Calculated properties

Formula & Space group & Method & Enthalpy of formation [eV per atom] \\
\hline
Fe$_3$NiP$_8$ & P2/m & r²SCAN & -0.42 \\
BiCl$_6$Tb & C2 & r²SCAN+rVV10 & -1.94 \\
Sr2HfTaO6 & Fm-3m & r²SCAN & -3.35 \\
NaPuMoO4(SO4) & I-4 & r²SCAN+U & -2.33 \\
Tb5Rh4Ge10 & P4/mbm & r²SCAN & -0.87 \\
GeN2I2 & C2/m & r²SCAN+rVV10 & -0.19 \\
Br$_{13}$Mo$_6$Na & P-1 & r²SCAN+U+rVV10 & -0.62 \\
GaHfLiNi & F-43m & r²SCAN & -0.51 \\